ordered GeSe0.5S0.5 in Pmn2_1; r2SCAN+rVV10; formation energy from the elements: -0.24 eV/atom